DFT results

vdW-DF2 gives HNEtMe adsorbed on bare Co(0001) (coverage 1.19 per nm², intact) a d_min(N_ads-Co_surf) of 2.28 Å.

rev-vdW-DF2 gives CH3NH2 adsorbed on Co/Si-terminated CoSi2(110) a d_min(N–Co), adsorbate N to surface Co of 2.08 Å, a C–H bond length in the adsorbate of 1.10 Å, a C–N bond length in the adsorbate of 1.48 Å and a N–H bond length in the adsorbate of 1.03 Å.